Task: estimate the r2SCAN meta-GGA result for Fe9Al2B9 (#63).
Answer: magnetic moment 0.78 μB per atom

Q: What does r2SCAN+D4 give for VMoO5(OH) (#2)?
A: The magnetic moment is 0.00 μB per atom.

Q: What does r2SCAN meta-GGA give for the (011) face of CrNi14Si (#47)?
A: The r²SCAN adsorption energy E_ads of molecularly adsorbed NH3 is -1.19 eV.

Q: What does HSE06 hybrid DFT give for Gd4Si3O12 (#146)?
A: The theoretical direct gap Eg^dir is 6.55 eV, the density is 6.10 g/cm3 and the energy relative to competing phases is 52 meV per atom.
Experimentally, Gd4Si3O12 (hexagonal, P63/m) has a density of 6.29 g/cm³.

Q: What does r2SCAN meta-GGA give for Zn2As2O7 (zinc pyroarsenate) (#15)?
A: The r2SCAN full-QHA average linear CTE at 300 K is 5.8 10⁻⁶/K and the absolute ratio of negative- to positive-Grüneisen mode contributions to thermal expansion at 300 K, calculated with r²SCAN is 8 %.

Q: What does r2SCAN meta-GGA give for double perovskite Ca2ScOsO6?
A: The ΔHf is -2.79 eV atom⁻¹.

Q: What does r2SCAN meta-GGA give for Lu6Rh8O21 (#15) (remark: the magnetic order is undecided)?
A: The largest site-resolved magnetic moment is 0.18 Bohr magnetons, the saturation magnetisation μ_0M_s is 0.03 T, the magnitude of the spin polarisation P at the Fermi energy is 31 % and the energy of the lowest non-ferromagnetic order relative to the ferromagnetic state is 0.0 meV per magnetic atom.

Task: estimate the r2SCAN+rVV10 result for HgV2O6 (P-1).
Answer: magnetic moment 0.00 μB per atom

Q: What does r2SCAN meta-GGA give for Rb4Hf2B7N7F12 (#143)?
A: The atomic volume is 15.5 Å³ per atom.

Task: estimate the r2SCANh result for Cu2SiSe3 (#9).
Answer: atomic volume 20.7 Å³ per atom

Q: What does HSE06+D3 give for KMg2BiTe (#62)?
A: The ΔHf is -0.76 eV atom⁻¹.

Task: estimate the r2SCAN meta-GGA result for PdHf4As2Te4 (P2/m).
Answer: magnetic moment 0.00 μB per atom

Q: What does PBE0, of the electrons alone, at long wavelengths give for ScGa3O6 (Pna21)?
A: The refraction index is 1.922 and the n_max − n_min is 0.033.

Q: What does r2SCAN meta-GGA give for LaPtHg6 (Cmmm)?
A: The ΔHf is -0.27 eV atom⁻¹.

Q: What does DD-RSH-CAM, as a correction to r2SCAN give for the (100) surface of Sn2GeF6 (P-1)?
A: The electron affinity χ calculated with DD-RSH-CAM is 1.52 eV and the DD-RSH-CAM ionization energy (IE) of the lowest-energy facet is 7.26 eV.

Task: estimate the r2SCAN meta-GGA result for Mg3P2 (magnesium phosphide) (#137).
Answer: magnetic moment 0.00 μB per atom

Q: What does HSE06 hybrid DFT give for Al2Te2Se (#9)?
A: The theoretical E_gap is 2.88 eV.

Task: estimate the r2SCAN+rVV10 result for RbAlS2 (#15).
Answer: magnetic moment 0.00 μB per atom

Q: What does r2SCAN meta-GGA give for the (011) face of CoP (cobalt monophosphide) (#62) (slab: large)?
A: The ΔE_H* (r2SCAN) is -0.20 eV, the ΔE_S* (r2SCAN) is -0.46 eV and the difference in adsorption energies (H minus S) at the r²SCAN level is 0.25 eV.

Q: What does r2SCAN+rVV10 give for Ga3IO8 (#113)?
A: The bulk modulus B is 205 GPa.

Task: estimate the r2SCAN meta-GGA result for Hf2Hg4Zn (#123).
Answer: ΔHf 0.02 eV atom⁻¹

Task: estimate the HSE06 hybrid DFT result for (NH4)6Tl3Mg8RuF27 (#148).
Answer: theoretical direct gap Eg^dir 4.24 eV, theoretical fundamental gap including spin–orbit effects 4.05 eV, density 4.10 g/cm3 and energy relative to competing phases 41 meV per atom

Q: What does r2SCAN meta-GGA give for NbB2 (niobium diboride) (#12)?
A: The magnetic moment is 0.00 μB per atom.

Task: estimate the r2SCAN+rVV10 result for CsTh3N4 (#166).
Answer: bulk modulus B 109 GPa